r²SCAN+rVV10 predicts that a random mixed crystal of Bi<sub>2</sub>Te<sub>2</sub>Se<sub>0.6</sub>S<sub>0.4</sub> (R-3m, #166) has a mean nearest neighbour distances (Bi–Se) of 3.08 Å and a mean nearest neighbour distances (Bi–S) of 3.03 Å. r²SCAN+U gives a random alloy of LaTi0.75Sc0.25O3 (Pnma) a mean nearest neighbour distances (Ti–O) of 2.06 Å and a mean nearest neighbour distances (Sc–O) of 2.09 Å. r²SCAN+rVV10 predicts that a random alloy of Pb0.489Mg0.511Se (Fm-3m) has a mean nearest neighbour distances (Pb–Se) of 3.03 Å and a mean nearest neighbour distances (Mg–Se) of 2.82 Å. r²SCAN predicts that a random alloy of Zn0.75Mg0.25TiO3 (R-3) has a mean nearest neighbour distances (Zn–O) of 2.12 Å and a mean nearest neighbour distances (Mg–O) of 2.10 Å. r²SCAN predicts that a random mixed crystal of Co<sub>21</sub>Ga<sub>0.5</sub>Cr<sub>1.5</sub>B<sub>6</sub> (Fm-3m, #225) has a mean nearest neighbour distances (Co–Ga) of 2.38 Å and a mean nearest neighbour distances (Co–Cr) of 2.35 Å. r²SCAN+rVV10 gives a random alloy of In0.75Ga0.25Se (R3m) a mean nearest neighbour distances (In–In) of 2.77 Å, a mean nearest neighbour distances (In–Ga) of 2.63 Å, a mean nearest neighbour distances (In–Se) of 2.64 Å, a mean nearest neighbour distances (Ga–Ga) of 2.48 Å and a mean nearest neighbour distances (Ga–Se) of 2.47 Å. r²SCAN predicts that a random mixed crystal of (Y<sub>x</sub>La<sub>1−x</sub>)<sub>2</sub>O<sub>3</sub> (x = 0.25) (Ia-3, #206) has a mean nearest neighbour distances (Y–O) of 2.32 Å and a mean nearest neighbour distances (La–O) of 2.44 Å. r²SCAN predicts that a random alloy of Mg0.754Ca0.246S (Fm-3m) has a mean nearest neighbour distances (Mg–S) of 2.64 Å and a mean nearest neighbour distances (Ca–S) of 2.75 Å. r²SCAN predicts that a random mixed crystal of La<sub>x</sub>Sr<sub>1−x</sub>Rh<sub>2</sub>Ge<sub>2</sub> (x = 0.75) (I4/mmm, #139) has a mean nearest neighbour distances (La–Rh) of 3.39 Å, a mean nearest neighbour distances (La–Ge) of 3.27 Å, a mean nearest neighbour distances (Sr–Rh) of 3.40 Å and a mean nearest neighbour distances (Sr–Ge) of 3.28 Å. r²SCAN+rVV10 gives a random mixed crystal of CuGa(Te<sub>1−x</sub>Se<sub>x</sub>)<sub>2</sub> (x = 0.625) (I-42d, #122) a mean nearest neighbour distances (Cu–Te) of 2.54 Å, a mean nearest neighbour distances (Cu–Se) of 2.41 Å, a mean nearest neighbour distances (Ga–Te) of 2.60 Å and a mean nearest neighbour distances (Ga–Se) of 2.45 Å. r²SCAN+rVV10 gives a random alloy of Hf0.259Zr0.741Se2 (P-3m1) a mean nearest neighbour distances (Hf–Se) of 2.67 Å and a mean nearest neighbour distances (Zr–Se) of 2.69 Å. r²SCAN+U predicts that a random alloy of MgV0.5Al1.5O4 (I41/amd) has a mean nearest neighbour distances (V–O) of 2.02 Å and a mean nearest neighbour distances (Al–O) of 1.92 Å.